First-principles data

| Crystal | Space group | Case | Functional | Remark | Result |
|---|---|---|---|---|---|
| Fe2CoNi | Pmmm | (110) surface, 4.0 Å film | r2SCAN meta-GGA | - | mean density of states in a window of roughly ±0.2 eV centred on E_F 0.739 states/eV per atom; near-E_F spin polarization -65.07 %; largest on-site spin moment 3.063 μB |
| HfAuAg (100) surface | P4/nmm, no. 129 | 10.3 Å thick | HISS+SOC | doubtful | mean density of states in a window of roughly ±0.2 eV centred on E_F 0.398 states/eV per atom |